hexagonal In<sub>9</sub>Ni<sub>2</sub>Ca (No. 191) by r2SCAN => N_3d(E<sub>F</sub>) of Ca in states/(eV·Ca atom) 0.32, N_3d(E<sub>F</sub>) of Ni in states/(eV·Ni atom) 0.56, N_5s(E<sub>F</sub>) of In in states/(eV·In atom) 0.15, N_5p(E<sub>F</sub>) of In in states/(eV·In atom) 0.23
orthorhombic Ga<sub>5</sub>Pd<sub>2</sub>Ba (No. 71) by r2SCAN => N_5d(E<sub>F</sub>) of Ba in states/(eV·Ba atom) 0.27, N_4d(E<sub>F</sub>) of Pd in states/(eV·Pd atom) 0.17, N_4s(E<sub>F</sub>) of Ga in states/(eV·Ga atom) 0.050, N_4p(E<sub>F</sub>) of Ga in states/(eV·Ga atom) 0.27